compound  case  theory  remark  average initial-state Zn 1s binding energy shift of the 45 atoms coordinated by 4 O, relative to the average over all Zn atoms [eV]
amorphous ternary oxide containing gallium and zinc in a mole ratio of 1 to 2  48 Zn atoms, quenched, defect-free, sample ID 7  r²SCAN  not checked against measurements; a learned potential made the glass  -0.03